When the band of the Si-O stretch of OH bonded to Si (mixed with the motion of the slab's own bonds; the lower in wavenumber of 2 such; one mode per cell) at the reacting site before the step O-Hf(C5H5)(NMe2)2* → O-HfH(C5H5)(NMe2)* + MeN=CH2 (earlier: HfCp(NMe2)3 binds at O-H and loses NMe2 as HNMe2) on α-cristobalite SiO2(101) surface with 4.9 single silanol groups per nm² (supercell cross-section 1.6 nm²) is calculated with DFT (PBEsol) (remark: not checked against measurements; rough, from few k-points), the total in-plane IR intensity per cell (both components added) is 150 km/mol. We ran RPBE + Boltzmann transport with electron-phonon scattering on LiPd2Sn in Fm-3m (remark: the same calculation in r2SCAN missed its lab check; the lattice has imaginary phonons at 295 K in one or more functionals) and found that its resistivity due to electron-phonon scattering at 295 K is 10.2 μΩ-cm and its λ_mfp at 295 K, from ρλ/ρe-ph is 8.46 nm. We ran r2SCAN meta-GGA on an O atom (bonded to 3 In; 3.05 Å from the defect) at interstitial H (charge -1; as H on metal; nearest metals Zn at 1.6 Å, In at 2.0 Å, Zn at 2.8 Å, Zn at 3.5 Å and Zn at 3.6 Å) in amorphous In-Ga-Zn-O (In:Ga:Zn = 2:1:2) (remark: such values missed their lab check; a learned potential made the glass; usually not the lowest form at this charge) and found that its ¹⁷O C_Q is 4.55 MHz and its EFG asymmetry parameter η is 0.81. We ran a collision-limit estimate on ωB97M(2)//PBE0-D3(BJ) on the gas-phase reaction InCl2(NH2) → InCl(NH2) + Cl (remark: not checked against measurements) and found that its upper bound on log10(k∞/s⁻¹) at 200 °C is -24.6, its upper bound on log10(k∞/s⁻¹) at 300 °C is -17.3 and its upper bound on log10(k∞/s⁻¹) at 400 °C is -12.2. When SiH3N(C(CH3)(NCH(CH3)2))(CH(CH3)2) adsorbed on Ni-terminated δ-Ni2Si(100) (axes b < a < c) is calculated with rev-vdW-DF2, the shortest N–Ni bond length between adsorbate and surface is 1.99 Å, the shortest Si–Ni bond length between adsorbate and surface is 2.25 Å, the shortest H–Ni bond length between adsorbate and surface is 1.55 Å, the longest C-C bond length in the adsorbate is 1.53 Å, the longest intra-adsorbate C-N bond length is 1.50 Å and the adsorbate N–Si bond length is 1.79 Å. We ran r2SCAN+rVV10 on a full inhibitor layer of hexamethyldisilazane (bound by SiMe3(NHSiMe3) → Si2C6H18N* + ½ H2) on clean tungsten (110) surface (surface cell area 1.48 nm², 2.0 molecules nm⁻²) (remark: a molecule has in effect broken) and found that its average C-W distance in the surface bonds is 2.29 Å, its average Si-W distance in the surface bonds is 2.89 Å, its average N-W distance in the surface bonds is 2.43 Å, its mean Bader charge summed over the atoms of a molecule's largest adsorbed fragment is -0.89 e and its dipole moment change per cell with respect to the uninhibited surface (positive end outward = positive) is 1.63 e Å. When a Ga atom (bonded to 4 O; 3.71 Å from the defect) at an O vacancy holding one H (charge +1; as H on metal; the missing O was bonded to 3 In and 1 Ga; nearest metals Ga at 1.9 Å, In at 2.2 Å, In at 2.4 Å, In at 2.6 Å and Ga at 3.6 Å) in InGaZnO4 (amorphous) is calculated with r2SCAN meta-GGA (remark: not checked against measurements; a learned potential made the glass; without the cell's charged background, about 0.2 eV higher per unit of positive charge; with the core hole its sign may differ), the Ga 1s XPS binding energy shift (initial-state approximation) referenced to the mean of all Ga sites in the defect-free film is 0.29 eV and the initial-state contribution to the Ga 1s binding energy shift, referenced to the same atom with no defect present is 0.12 eV. We ran LC-ωPBE-D3(BJ)/SMD//B3LYP-D4 with no outer waters on the aqueous conversion of [Co(NH3)2(H2O)4]²⁺ (octahedral, quartet) to [Co(NH3)2(H2O)2]²⁺ (tetrahedral, quartet) (equation balanced using liquid H2O) (remark: not checked against measurements) and found that its standard free energy change ΔG° at 25 °C is 7.8 kJ/mol. We ran a collision-limit estimate on PBE0-D3(BJ) with Lindemann falloff on the gas-phase reaction Al(CH3O)Cl2 → Al(HCHO)Cl2 + H (remark: not checked against measurements) and found that its log10 of an upper bound on the rate constant in s⁻¹ at 300 °C, in 100 Pa of N2 is -17.4. We ran RPBE//rev-vdW-DF2 on the elementary step CH3OH* → CH2OH* + H* on the Ru/Si-terminated (110) surface of RuSi in the CsCl structure type (remark: not checked against measurements) and found that its ΔE_rxn (species adsorbed separately) is 0.76 eV. When polar orthorhombic (Pca21) ZrO2 with La on 6.25% of the cation sites, compensating vacancies on 1.56% of the O sites and uncompensated vacancies on 3.12% of the O sites (stress-free, one quasi-random Zr30La2O61 cell) is calculated with r2SCAN meta-GGA (remark: not checked against measurements; the gap is narrow, which makes responses unsure), the isotropic aggregate bulk modulus, (KV + KR)/2 is 187 GPa and the Hill-averaged shear modulus is 93 GPa. When an In atom (bonded to 6 O at 2.06 to 2.30 Å) in amorphous In-Ga oxide (In:Ga = 1:1) (defect-free, quenched sample 3) is calculated with r2SCAN meta-GGA (remark: such values missed their lab check, which had only other elements; a learned potential made the glass), the C_Q(¹¹⁵In) is -272 MHz and the EFG asymmetry parameter η is 0.14. We ran optB88-vdW//rev-vdW-DF2 on the OH overlayer on ZrSi2(021) (Si termination, c < a < b) (cell cross-section 0.92 nm^2) (remark: not checked against measurements; the surface itself rearranges; lies above a mixture of thinner and denser layers in rev-vdW-DF2) and found that its average formation energy per adsorbate with respect to H2O and H2 gases, 10.9 adsorbates/nm² is -1.25 eV. When the gas-phase reaction MoO2I2 → MoO2I + I is calculated with PBE0-D3(BJ), the initial-state Mo-I bond length for the ligand that is lost is 2.599 Å, the total bond order to the leaving ligand (Wiberg-Mayer analysis) is 0.93, the relaxed force constant of the cleaved bond, before cleavage is 194 N/m, the Bader charge of the leaving ligand in the reactant is -0.34 e and the De (frozen fragment geometries) is 323 kJ/mol. We ran RPBE//r2SCAN+rVV10 on the reaction Al* + PMe3(g) → Al(PMe3)* at a top Al atom (originally bonded to 2 O and 2 F) on amorphous Al2O3 with 7.2 F per nm² (1.11 nm² cell) (remark: not checked against measurements; one patch of a glass that a learned potential made; the surface is metastable, as it has a lower form) and found that its reaction energy for uptake of the ligand is -0.76 eV. When a surface O atom (bonded to H and 2 Hf, and to Hf of the adsorbate; 0.2 Å above the adsorbate-free surface's top heavy atom) beside the adsorbed product of the step O-Hf(NEtMe)3* + H2O → O-Hf(NEtMe)2(OH)* + HNEtMe (earlier: Hf(NEtMe)4 binds at O-H and loses NEtMe as HNEtMe) on hydroxylated (001) surface of monoclinic HfO2 with 7.6 bridging OH groups per nm² (coverage 0.95 × 10¹⁴ cm⁻²) is calculated with r2SCAN+rVV10 (remark: the product may have lower forms), the bond length d(O-H) is 0.96 Å, the length of the shortest oxygen–hafnium bond is 2.21 Å, the longest O-Hf bond distance is 2.39 Å and the bond length between surface O and adsorbate Hf is 2.19 Å. We ran LAK + Boltzmann transport with a constant relaxation time on Zr3Rh5 in Cmcm (r2SCAN-relaxed structure, b < c < a) (remark: the same calculation in r2SCAN missed its lab check on Hall coefficients for a constant mean free path; a component's sign depends on the scattering that is assumed) and found that its ordinary low-field Hall coefficient RH for B ∥ a at 295 K (negative for electrons) is 3.62 ×10⁻¹⁰ m³/C, its weak-field ordinary Hall coefficient at 295 K with the magnetic field along the b axis is 1.64 ×10⁻¹⁰ m³/C, its ordinary Hall coefficient R0 in the low-field limit (T = 295 K, H ∥ c, negative for electrons) is 3.26 ×10⁻¹⁰ m³/C and its orientationally averaged weak-field ordinary Hall coefficient at 295 K is 2.84 ×10⁻¹⁰ m³/C. When CH2CH2OH adsorbed on the Ru(0001) surface at an ethylbenzene precoverage of 1.3 nm⁻² (1.59 nm² cell, PhEt: ethylbenzene) is calculated with r2SCAN+rVV10//rev-vdW-DF2 (remark: the same calculation in rev-vdW-DF2 missed its lab check on clean surfaces), the energy of formation from CH4(g), H2O(g) and H2(g) is 1.49 eV. When SiI2OCH(CH3)2 adsorbed on Si-terminated C54-TiSi2(111) is calculated with rev-vdW-DF2, the net charge of the adsorbed species by Bader analysis is -0.69 e, the work function shift on adsorption at 1 adsorbate per 1.36 nm² is -0.16 eV and the highest adsorbate normal-mode frequency (harmonic approximation) is 3026 cm⁻¹. We ran HSE06 on r2SCAN+rVV10 geometries on Lu-doped wurtzite AlN with Lu on 8.33% of cation sites (ε = -1% (biaxial), (0001) film, Al44Lu4N48 SQS supercell, collective wurtzite-to-wurtzite inversion via the layered-hexagonal geometry) and found that its calculated VBM–CBM gap (at the transition state) is 4.04 eV. We ran RPBE//PBE0-D3(BJ) on the gas-phase reaction Al(iPr-amd)(CH3)2 → Al(iPr-amd)(CH3) + CH3 (iPr-amd: N,N'-diisopropylacetamidinate) (remark: not checked against measurements) and found that its 298 K enthalpy of reaction is 312.7 kJ/mol. We ran PBEsol (partly with r2SCAN force constants) + T-matrix and Boltzmann transport on a Mg_{C} center in diamond (carbon) (q = +1, 2S = 3, no scattering by free electrons or holes) (remark: the same calculation in r2SCAN missed its lab check on dopants that give free carriers; leaves out scattering by the defect's spin or reorientation; from a small supercell, whose images affect the defect strongly) and found that its defect concentration nd that lowers κL by 10% at 300 K is 1.6e+18 cm⁻³ and its defect concentration nd that lowers κL by 50% at 300 K is 2.5e+19 cm⁻³. We ran HSE06 on r2SCAN geometries on an In atom (neighbours O at 2.04, 2.09, 2.11, 2.26 and 2.28 Å; nearest metal Zn at 3.05 Å; 4.78 Å from the defect) at an O vacancy holding two H (charge +1; as two H on metals; the missing O was bonded to 4 Zn; nearest metals Zn at 1.8 Å, Zn at 1.9 Å, Zn at 2.3 Å, Zn at 2.4 Å and Zn at 3.1 Å) in amorphous In-Zn oxide (In:Zn = 1:5) (remark: a learned potential made the glass; the structure isn't a minimum in HSE06; this form is never the stable one in HSE06) and found that its s-like net spin within the atom's PAW radius is -0.002 electrons, its p-projected spin density integrated over the atomic PAW sphere is 0.000 electrons and its nd↑ − nd↓ in the atom's PAW sphere is 0.001 electrons. When a two-atom system of uncharged Tc and Bi in free space (CM-frame energies, classical scattering off the repulsive wall of the lowest electronic state found) is calculated with scalar-relativistic CCSD(T) (remark: not checked against measurements; less sure, as one determinant describes the pair poorly), the momentum-transfer cross section at 100 eV is 5.85 Å², the momentum-transfer cross section at 300 eV is 3.76 Å², the momentum-transfer cross section at 1000 eV is 2.14 Å² and the momentum-transfer cross section at 3000 eV is 1.19 Å². We ran r2SCAN + T-matrix and Boltzmann transport on a W_{B} center in zinc blende boron monophosphide (defect charge +1, spin moment 2 μB, concentration 1·10²⁰ cm⁻³, neglecting scattering by free electrons and holes) (remark: this method missed its lab check on dopants that give free carriers; leaves out scattering by the defect's spin or reorientation) and found that its lattice thermal conductivity κL at 300 K in the mass-only approximation for defect scattering is 123 W/(m·K) and its κ_lat at 300 K with the defect modeled as a pure force-constant perturbation is 187 W/(m·K). When Er-doped, O-deficient tetragonal HfO2 (P42/nmc) with Er on 6.25% of cation sites and compensating vacancies on 1.56% of O sites (fully relaxed Hf30Er2O63 supercell, one special quasi-random structure) is calculated with HSE06 hybrid DFT (remark: not checked against measurements; the tetragonal cell is distorted, and is tetragonal only on average), the minimum pseudocubic lattice parameter is 5.080 Å, the second-longest pseudocubic lattice parameter is 5.100 Å and the longest edge of the pseudocubic cell is 5.179 Å. We ran r2SCAN+rVV10 on a freestanding ZrO2 membrane with (110) faces and 3 cation layers, derived from the tetragonal P42/nmc polymorph (pristine surface, indexed using lattice parameters 3.6, 3.6 and 5.2 Å) (remark: not checked against measurements) and found that its bulk energy of the parent phase with respect to monoclinic P21/c bulk is 60.9 meV per cation. When Cd-doped wurtzite ZnO with Cd on 4.17% of cation sites (fully relaxed Zn46Cd2O48 supercell, one special quasi-random structure) is calculated with r2SCAN meta-GGA (remark: the same calculation in r2SCAN+rVV10 missed its lab check), the ε∞ (E ⊥ c) is 4.43 and the electronic dielectric constant along [0001] is 4.49. When dissociative electron attachment to gas-phase Mo(C4H6)(CO) producing Mo(C4H6)⁻ and CO (ligand: butadiene) is calculated with PBE0-D3(BJ)//ωB97X-D3(BJ) (remark: not checked against measurements; a ground state's spin is unsure), the thermochemical onset at 0 K is 1.58 eV. When a Gd_{La} center in hexagonal lanthanum(III) oxide (optimal growth conditions for doping, Gd at -0.19 eV and La at 0 eV on a chemical-potential scale where the pure elements are 0) is calculated with r2SCAN with HSE06 band edges (remark: the guest's 4f shell is frozen; not checked against measurements), the formation energy E_f of the defect with charge +2 for a Fermi level at the top of the valence band is -1.35 eV, the formation energy E_f of the defect with charge 0 for a Fermi level at the top of the valence band is 0.20 eV and the defect formation energy E^f for a mid-gap Fermi level is 0.20 eV. We ran ωB97X-D3(BJ) on gaseous TeH(OSiMe3) (name: hydrido(trimethylsiloxo)tellurium) and found that its Te–H distance (center to ligand) is 1.660 Å, its d(Te–O) is 1.945 Å and its H–Te–O angle is 95 deg. We ran r2SCAN+rVV10 on the polar Pca2₁ phase of Hf0.5Zr0.5O2 with 18.8 cat.% Dy and compensating vacancies on 4.69% of O sites (σ = 0, Hf13Zr13Dy6O61 SQS (one configuration), monodomain, direction 1 = longest axis, direction 3 = +P defined from the fluorite structure) (remark: the polar phase is strongly distorted; a more distorted form of the stress-free polar phase is lower; functionals disagree widely) and found that its clamped-ion term e33^(0) is 0.41 C/m2 and its internal-strain part of the piezoelectric stress constant e33 is -0.63 C/m2.